| Crystal | Space group | Theory | Remark | Result | experimental value |
|---|---|---|---|---|---|
| HSSm | P63/mmc | r2SCAN meta-GGA | 4f moments left out | magnetic moment per atom 0.00 μB per atom | - |
| Mg4NiS5 | R-3m | r²SCAN+rVV10 | - | mean atomic volume 16.8 Å^3/atom | - |
| N2Ti3 | R-3c | r2SCAN meta-GGA | - | magnetic moment per atom 0.00 μB per atom | - |
| B4CoCr2Ir2 | Cmmm | r2SCAN meta-GGA | - | density 11.10 g/cc; cohesive energy 5.85 eV atom⁻¹; N(E_F) 0.425 per eV per atom | - |
| Rb2CaOsO6 | Fm-3m | DFT (PBE) | - | mean atomic volume 15.3 Å^3/atom | - |
| B2MgMnO6 | R-3 | r²SCAN+U | - | maximum local magnetic moment 2.66 μB; net magnetization 0.00 T; energy gain of the FM state over the most stable alternative spin configuration -1 meV per magnetic atom | - |
| diarsenic trioxide (As2O3) | R3m | HSE06+D3 | - | computed bandgap energy 4.45 eV | As2O3 (monoclinic, P21/c): band gap = 4.0 eV |
| Gd2ZnS4 | P21 | DFT (PBE) | - | formation enthalpy -1.63 eV atom⁻¹ | - |
| HfPaSe4 | P2/m | r2SCAN meta-GGA | the magnetic order is undecided | maximum local magnetic moment 0.76 μB; net magnetization 0.07 T; magnitude of the spin polarization at the Fermi level 92 %; energy gain of the FM state over the most stable alternative spin configuration 0.0 meV per magnetic atom | - |
| F7Sc2Tl | I4/mmm | r2SCAN meta-GGA | - | mean atomic volume 13.6 Å^3/atom | - |
| F2Gd3O4Rb | P21/m | a learned potential, harmonic, on a structure that the potential relaxed and DFT didn't | - | frequency of the softest zone-centre optic mode with a machine-learning interatomic potential (negative when imaginary) 48 cm⁻¹; MLIP highest zone-center phonon frequency without the non-analytical correction 614 cm⁻¹; phonon ω_min over cell-doubling q (ML potential, < 0 if imaginary) 11 cm⁻¹; largest imaginary phonon frequency from a machine-learning potential (given as negative, 0 if none) 0 cm⁻¹; MLIP maximum phonon frequency 618 cm⁻¹; mean phonon frequency ⟨ω⟩ (MLIP) 254 cm⁻¹ | - |
| In2LaPt | Cmcm | DFT (PBE) | - | bulk modulus B 78 GPa | - |